First-principles data

Compound  Space group  Case  Theory  Remark  Result
Ba2In7Sn  P-4m2  -  DFT (r2SCAN)  -  N(E) within ~0.2 eV of E_F 0.264 states/eV per atom
Na2LiFeH6  P-3m1  -  DFT-LDA  -  N(E) within ~0.2 eV of E_F 0.648 states/eV per atom; spin polarisation in the vicinity of the Fermi level -100 %; largest on-site spin moment 1.013 μB
Pb₂MnWO₆  Fm3̄m  -  DFT (PBEsol)  -  N(E) within ~0.2 eV of E_F 0.301 states/eV per atom; spin polarisation in the vicinity of the Fermi level 20.56 %; largest on-site spin moment 4.000 μB
Ag2PdSn  P3m1  -  DFT (PBEsol)  -  N(E) within ~0.2 eV of E_F 0.320 states/eV per atom
ScSbSeTe2  R-3m  -  DFT-LDA  -  N(E) within ~0.2 eV of E_F 0.106 states/eV per atom
CuPd₅Cd₂  I4/mmm  on the lattice of AgPd5Cd2  DFT (r2SCAN)  -  N(E) within ~0.2 eV of E_F 0.595 states/eV per atom
NiIr₅  Cmmm  -1% biaxial strain in the (001) plane  DFT (PBEsol)  -  N(E) within ~0.2 eV of E_F 1.267 states/eV per atom; strain energy per atom 5.091 meV/atom; avg. in-plane stress (+ = tension) -5.824 GPa
HfNbS₃Te  P3m1  +1.5% uniaxial strain along [1-100], other dimensions held  rev-vdW-DF2  -  N(E) within ~0.2 eV of E_F 0.575 states/eV per atom; strain energy per atom 1.171 meV/atom; longitudinal stress in uniaxial tension (+) or compression (−) 1.540 GPa
TiPtRu2Si4  Pm  -  DFT-LDA  -  N(E) within ~0.2 eV of E_F 0.314 states/eV per atom
TaS₂  R3̄m  +2.25% shear strain between [11-20] and [0001]  rev-vdW-DF2  -  N(E) within ~0.2 eV of E_F 0.504 states/eV per atom; mean Fermi speed 5.196 10⁵ m/s; strain energy per atom 0.275 meV/atom; stress in shear 0.188 GPa
CaRh₃Ge₂  P6/mmm  -  rSCAN  doubtful: the k-mesh, or the interpolation on it, may be too coarse  N(E) within ~0.2 eV of E_F 0.301 states/eV per atom
Zr₆FeBi₂  P6̄2m  -  r2SCAN-L  -  N(E) within ~0.2 eV of E_F 0.998 states/eV per atom
Fe₃N₂  R3̄c  spins parallel  hybrid DFT (HSE06)  -  N(E) within ~0.2 eV of E_F 0.258 states/eV per atom; spin polarisation in the vicinity of the Fermi level -2.26 %; largest on-site spin moment 3.004 μB
RhPdNi2Ge2  P4mm  +1.5% uniaxial strain along [100], other dimensions held  DFT (PBEsol)  -  N(E) within ~0.2 eV of E_F 0.406 states/eV per atom; strain energy per atom 2.055 meV/atom; longitudinal stress in uniaxial tension (+) or compression (−) 3.538 GPa
Hf₂InP  P6₃/mmc  -  AM05  -  N(E) within ~0.2 eV of E_F 0.292 states/eV per atom
ReAu3Cu  C2/c  -1% biaxial strain in the (100) plane  HSE12s  -  N(E) within ~0.2 eV of E_F 0.270 states/eV per atom; spin polarisation in the vicinity of the Fermi level 12.83 %; largest on-site spin moment 2.392 μB